DFT results

Q: What does transition-state theory on HSE06-D3(BJ)//r2SCAN+rVV10 with a ωB97M-V cluster correction give for the reaction O-SiH2(NEt2)* + NH3 → O-SiH(NH2)(NEt2)* + H2 (co-reactant's ligand exchange; following O-H* + SiH2(NEt2)2 → O-SiH2(NEt2)* + HNEt2; the grafted Si is bonded to one O of the surface) on α-cristobalite SiO₂(101) at a hydroxyl coverage of 4.9 nm⁻² (one OH per silanol Si) (cell area 1.63 nm²) (remark: r2SCAN+rVV10 missed its lab check on barriers; a higher saddle may lie on the way)?
A: The log10 of the gas-surface reaction rate per available site (s⁻¹) at a reactant partial pressure of 1 Torr and 100 °C is -9.9, the log10 of the gas-surface reaction rate per available site (s⁻¹) at a reactant partial pressure of 1 Torr and 200 °C is -7.5, the log10 of the gas-surface reaction rate per available site (s⁻¹) at a reactant partial pressure of 1 Torr and 300 °C is -5.9, the log10 of the gas-surface reaction rate per available site (s⁻¹) at a reactant partial pressure of 1 Torr and 400 °C is -4.8, the log10 surface reaction rate constant (s⁻¹, from the adsorbed state, 100 °C) is -7.8 and the log10 surface reaction rate constant (s⁻¹, from the adsorbed state, 200 °C) is -3.7.